Simulation summary

Calculations on an O-site vacancy (v_O) in IrV3O9 (space group C2/c) (Wyckoff site 8f, x = 0.1, y = 0.39, z = 0.91, optimal growth conditions for forming this defect) with r2SCAN with HSE06 band edges (remark: further charges may be stable) yield a formation energy with Fermi level in mid gap of 2.04 eV.

With r2SCAN with HSE06 band edges, we obtain for a C-on-O substitution (CO) in Cd2(SO4)(OH)2 (space group C2/c) (Wyckoff site 8f, x = 0.11, y = 0.42, z = 0.41, optimal growth conditions for forming this defect) a formation energy with Fermi level in mid gap of 4.57 eV.

With r2SCAN with HSE06 band edges, we obtain for Li on Zn's site in Zn2Ge2As3P (space group C2) (in the growth that favours it most) a formation energy with Fermi level in mid gap of 0.22 eV.

With r2SCAN+rVV10 with HSE06 band edges, we obtain for a Nd-on-Y substitution (NdY) in BaYCuTe2Se (space group Cmcm) (under the most favorable growth conditions for the defect) a formation energy with Fermi level in mid gap of 0.10 eV.

Calculations on a Mg-on-Al substitution (MgAl) in K3AlAs2 (space group P-1) (Wyckoff position 2i (0.43, 0.28, 0.08), at the chemical potential limit that most favours the defect) with r2SCAN+rVV10 with HSE06 band edges (remark: further charges may be stable) yield a formation energy with Fermi level in mid gap of 0.33 eV.

Calculations on Ba vacancy in BaY2Te4 (space group Pnma) (in the growth that favours it most) with r2SCAN+rVV10 with HSE06 band edges (remark: further charges may be stable) yield a formation energy with Fermi level in mid gap of 0.57 eV.

Calculations on Ti on Ta's site in Sr2ScTaO6 (space group P21/c) (in the growth that favours it most) with r2SCAN with HSE06 band edges (remark: further charges may be stable) yield a formation energy with Fermi level in mid gap of -0.45 eV.

With r2SCAN with HSE06 band edges, we obtain for a Li-on-Ta antisite (LiTa) in ferroelectric LiTaO3 (under the most favorable growth conditions for the defect) a formation energy with Fermi level in mid gap of 2.55 eV.